Simulation summary

formula, system, theory, remark, result
amorphous InGaZnO4, "In atom (with a share of the trapped electrons; neighbours O at 2.13, 2.20, 2.29 and 2.33 Å; nearest metal Zn at 2.66 Å; 1.62 Å from the defect) at an O vacancy (charge 0; the missing O was bonded to 1 In, 2 Ga and 1 Zn; nearest metals In at 1.6 Å, Zn at 2.0 Å, Ga at 2.3 Å, Ga at 2.5 Å and Ga at 2.8 Å)", LAK ΔSCF on r2SCAN geometries, not checked against measurements; a learned potential made the glass, In 3d core-level binding energy shift relative to the In average in the defect-free film -0.61 eV
amorphous Al2O3 on amorphous In3GaZn2O8, In atom (bonded to 6 O at 2.07 to 2.46 Å; 3.1 Å from the defect's centre; 1.4 Å into the amorphous In3GaZn2O8 from the interface) at interstitial H (charge +1; 1.2 Å into the amorphous Al2O3 from the interface) in a stack, r2SCAN ΔSCF on HSE06 geometries, atoms' shifts narrowly missed their lab check; one small model of the interface; includes a wider rearrangement of the stack, In 3d core-level shift relative to the same atom in the defect-free structure 0.39 eV
a-In–Ga–Zn–O with cation ratio In:Ga:Zn = 10:1:1, "In atom (with a share of the trapped electrons; neighbours O at 2.09, 2.10 and 2.17 Å; nearest metal In at 3.01 Å; 1.44 Å from the defect) at an O vacancy (charge 0; the missing O was bonded to 3 In; nearest metals In at 1.4 Å, In at 2.1 Å, In at 2.2 Å, In at 3.2 Å and In at 3.6 Å)", LAK ΔSCF on r2SCAN geometries, not checked against measurements; a learned potential made the glass, In 3d core-level binding energy shift relative to the In average in the defect-free film -0.28 eV
amorphous In-Ga-Zn oxide (In:Ga:Zn = 3:1:2), metal with a share of the trapped electrons at an O vacancy (charge 0), r2SCAN ΔSCF, not checked against measurements; a learned potential made the glass; some sites may ionize in a larger cell; some sites include a lasting rearrangement of the glass, ΔE_B(In 3d) relative to the In average in the defect-free film (mean of the 7 sites coordinated to 5 O) -0.36 eV
a-In–Ga–Zn–O with cation ratio In:Ga:Zn = 5:1:3, "In atom (neighbours O at 2.09, 2.09, 2.12, 2.17 and 2.18 Å; nearest metal Zn at 3.21 Å), defect-free, quenched sample 1", HSE06 ΔSCF on r2SCAN geometries, not checked against measurements; a learned potential made the glass, In 3d core-level binding energy shift relative to the In average in the defect-free film 0.12 eV
a-In–Ga–Zn–O with cation ratio In:Ga:Zn = 3:1:1, "In atom (neighbours O at 2.08, 2.12, 2.17, 2.17 and 2.18 Å; nearest metal In at 3.24 Å; 2.22 Å from the defect) at an O vacancy (charge +2; the missing O was bonded to 2 In and 1 Ga; nearest metals Ga at 1.9 Å, In at 2.2 Å, In at 2.2 Å, In at 3.4 Å and In at 3.8 Å)", HSE06 ΔSCF on r2SCAN geometries, "not checked against measurements; a learned potential made the glass; includes a lasting rearrangement of the glass; without the cell's charged background, about 0.2 eV higher per unit of positive charge", In 3d core-level binding energy shift relative to the In average in the defect-free film 0.20 eV
bixbyite In2O3, "Al dopant on an In site (Al_In), charge 0, on the In site with 6 O at 2.18 Å, atom: In with 6 O at 2.17 to 2.20 Å, 5.1 Å from the defect", PBEsol ΔSCF on r2SCAN geometries, "such values missed their lab check, which had only other elements", In 3d BE shift referenced to the same crystallographic site in the pristine host 0.04 eV; In 3d binding energy minus its site-averaged value in the defect-free lattice 0.00 eV
ZB InP, "Si dopant on an In site (Si_In), charge +1, atom: In with 4 P at 2.55 to 2.63 Å, 4.1 Å from the defect", HSE06 ΔSCF on r2SCAN geometries, "such values missed their lab check, which had only other elements; one k-point can split like atoms by about 0.3 eV", In 3d BE shift vs. pristine crystal 0.31 eV